{"formula": "beta-Si3N4", "sg": "P63/m", "case": "Cd on Si's site, charge -2, atom: N with 2 Si at 1.63 to 1.64 Å and 1 Cd at 2.07 Å, 2.1 Å from the defect", "xc": "r2SCAN", "QTAIM atomic charge of N in the ground state [e]": -2.16, "Bader charge difference Δq of N (defective minus pristine crystal) [e]": 0.15}